We ran SCAN on trigonal ordered In₀.₅Al₀.₅Sb (P3m1, No. 156) and found that its cell volume per atom is 31.9 Å3/atom. When Mg2AsH (R-3m) (at 10 GPa) is calculated with DFT-PBEsol, the cell volume per atom is 13.8 Å3/atom.